First-principles data

Mg3MnCo4Ni (Imma); r²SCAN; volume 14 A^3/atom
ordered Ti2Se0.5S0.5 (P4mm); r2SCAN+rVV10; incompressibility 68 GPa
Ac6AsS5 (P63/mmc); r²SCAN; volume 29 A^3/atom
Fe2Ag3B(001) surface (P21/m); r²SCAN; γ_surf 0.9 J m-2
BiRu3O9 (R-3); HSE06+D3; formation energy from the elements -0.9 eV per atom
ErCo3Si2 (Imma), (130) surface, no spin; r²SCAN; work function φ 4.1 eV
CdScHf2N2 (P63/mmc), neutral N vacancy; LDA; change in total supercell magnetisation on introducing a vacancy 0.00 Bohr magnetons
W7Rh2Ga (P4/mmm); r²SCAN; volume 15 A^3/atom